r2SCAN predicts that MnP-type NiSi with Ru substituted on Ni sites at the (111) twin boundary (1.14 nm² per solute atom) (remark: not checked against measurements) has a segregation energy from a substitutional site in bulk NiSi (negative if bound) (most stable site) of -0.33 eV.